We ran GFN1-xTB (tight binding) on ordered Si0.25Ge0.75 [R3m] (+3% isotropic strain within the (0001) plane) and found that its lowest ω_opt(Γ) (< 0 if imaginary) is 48.21 cm^-1.
We ran SevenNet-0 (machine-learned potential) on Ta4AlW5 [P4/mmm] (+0.5% isotropic strain within the (001) plane) (remark: without LO-TO splitting) and found that its maximum zone-center phonon frequency (no LO-TO splitting) is 315 cm^-1.
When W2NiAl3 [R-3m] (-1.5% [0001] uniaxial strain) is calculated with OFR2, the V/N is 13.4 Å³/atom.
When ordered NiGa0.25Al0.75 [P4/mmm] is calculated with DFT (PBEsol) (remark: without LO-TO splitting), the maximum zone-center phonon frequency (no LO-TO splitting) is 367 cm^-1.
When MnFeSe2 [P-4m2] (lattice parameters set to MnFeS2 values) is calculated with rVV10+SOC (remark: doubtful), the magnetic moment is 0.25 μ_B/atom.
When germanium tetrachloride [C2/c] (pressure: 3 GPa) is calculated with HSE06+D3(BJ), the lowest ω_opt(Γ) (< 0 if imaginary) is 57.01 cm^-1.
We ran r2SCAN+D3(BJ) on BaRh2Zn [R-3m] and found that its electronic DOS in a window of about ±0.2 eV centered on the Fermi energy is 0.566 states/eV per atom and its mean Fermi speed is 2.562 10⁵ m/s.
We ran hybrid DFT (HSE06) on CaNiN [P42/mmc] and found that its calculated band gap is 0.00 eV.
When SrLaSi2 [Cmcm] is calculated with DFT (r2SCAN), the electrical resistivity at 300 K is 46.5 uOhm cm.
When Cu3SbSe4 [P-43m] (on the lattice of Cu3AsSe4) is calculated with DFT (r2SCAN), the mean NN distance is 2.382 Å and the average distance from the Sb site to its 4 nearest neighbors is 2.577 Å.
We ran DFT (LDA) on PdIn2 [P4/nmm] (remark: doubtful: it includes the strain energy of another functional's geometry) and found that its enthalpy of formation is -0.26 eV atom⁻¹.
When Cd3Zn3Se5Te [P3m1] is calculated with evGW0@r2SCAN, the calculated band gap is 1.66 eV.